DFT results

elementary step *Al(CH<sub>3</sub>) + *H → *Al + *CH<sub>4</sub> over Ru(10-15); rev-vdW-DF2 (remark: this method puts whole depositions too far uphill); ΔE<sub>r</sub> (each adsorbed species calculated separately): 0.15 eV
the reaction (CH3)3CNH2* → CH3C(CH2)(CH3)NH2* + H* on Mo(110); rev-vdW-DF2 (remark: not checked against measurements); ΔE<sub>r</sub> (each adsorbed species calculated separately): -0.56 eV